compound & space group & case & functional & remark & result \\
\hline
Al₃Fe₄Mn & P4/mmm, tetragonal & (110) surface plane, 7.9 Å film & GGA-PBEsol & - & net magnetic moment 0.74 μB per atom \\
delafossite CuInO2 & R-3m & P substituting for O, 1 in 14 & r2SCAN+rVV10 & - & net spin moment of the cell 1 μB; largest spin moment on one atom 0.112 μB \\
Pt₂Rh & I4₁/amd, tetragonal & (101) surface plane, 7.6 Å film & TM & doubtful: it includes the strain energy of another functional's geometry & surface energy 2.76 J/m² \\
TiHf₂Se₄Te₂ & - & neutral Hf vacancy defect (VHf) (next to 3 Se and 3 Te) in a sheet, 27-atom cell & MS-PBEl & - & density of states within about 0.4 eV of the Fermi level 0.193 states/eV per atom \\